Computed values

formula & system & theory & remark & ΔRA relative to the clean boundary [fΩ m²] & specific resistance [fΩ m²] & 1 − T̄ (T̄ = mean electron transmission probability) [%] & Landauer conductance per unit cross-sectional area [×10¹⁵ S/m²] \\
\hline
Ru at the Σ9 (114)[1-10] symmetric tilt grain boundary in fcc Rh & substituting for Rh, 3.26 solute atoms per nm² & LAK + Landauer transport & the same calculation in r2SCAN missed its lab check on pure metals' clean boundaries; may not be converged & 0.032 & 0.431 & 50.8 & 1.177 \\
symmetric Σ17 (530)[001] tilt boundary in bcc W with Cl atoms at the interface & substituting for W, 1.14 solute atoms per nm² & PBEsol + SOC + Landauer transport & the same calculation in r2SCAN missed its lab check on pure metals' clean boundaries; may not be converged & -0.040 & 1.58 & 55.3 & 0.3494 \\
Co substituting for Cu at the Σ5 (310)[001] symmetric tilt grain boundary in θ-CuAl2 & 2.2 solute atoms per nm² & PBEsol + Landauer transport & the same calculation in r2SCAN missed its lab check on pure metals' clean boundaries; may include another fault beside the boundary; may not be converged & 0.12 & 0.568 & 35.2 & 0.6195 \\
boron substituted for silicon at the (111) twin boundary in MnP-structured NiSi & 2.63 solute atoms per nm² & r2SCAN + Landauer transport & this method missed its lab check on pure metals' clean boundaries; may not be converged & 0.010 & 1.56 & 48.8 & 0.3131 \\
Ni guest atoms at the symmetric (11$\bar{2}$1)[1$\bar{1}$00] tilt boundary of hcp Ru & substituting for Ru, 1.19 solute atoms per nm² & r2SCAN + Landauer transport & this method missed its lab check on pure metals' clean boundaries; may not be converged & 0.040 & 0.436 & 40.6 & 0.9308 \\
substitutional Ni on the Ru site at the Σ5(210)[001] symmetric tilt grain boundary of CsCl-type RuAl & 0.84 solute atoms per nm² & LAK + Landauer transport & the same calculation in r2SCAN missed its lab check on pure metals' clean boundaries; the solute hardly binds there; the solute's site lies off the boundary plane; may not be converged & 0.14 & 2.09 & 73.5 & 0.3523 \\
F at the Σ9 (114)[1-10] symmetric tilt grain boundary in fcc Cu & substituting for Cu, 0.92 solute atoms per nm² & LAK + Landauer transport & the same calculation in r2SCAN missed its lab check on pure metals' clean boundaries; a lower structure may exist; may not be converged & 0.056 & 0.178 & 16.8 & 0.9399 \\
Co substituted for Si at the (101) twin boundary in TiSi$_2$ (C54 structure) & 1.24 solute atoms per nm², with a the shortest axis and c the longest & PBEsol + Landauer transport & the same calculation in r2SCAN missed its lab check on pure metals' clean boundaries; what a magnetic solute adds depends strongly on the functional; the functionals differ on the solute's moment; may not be converged & 0.157 & 1.13 & 42.0 & 0.3729 \\